r2SCAN+rVV10 gives a Cl atom (bonded to Ga of the surface) of reacted SiH2Cl2 (split into ClH2Si (on Ga and N) and Cl (on Ga)) on clean GaN(10-10) (coverage 1.01 per nm²) (remark: other products may be lower) a bond length Cl-Ga (to the surface) of 2.20 Å and a height above the adsorbate-free surface's top heavy atom of 2.1 Å.